Computed values

| Compound | Symmetry | Theory | Formation energy referenced to the I4/mmm phases of Sr2Ca2Bi2S and Ba2Ca2Bi2S [meV per atom] |
|---|---|---|---|
| orthorhombic BaSr3Ca4Bi4S2 | Amm2 | HSE06 hybrid DFT | 2.126 |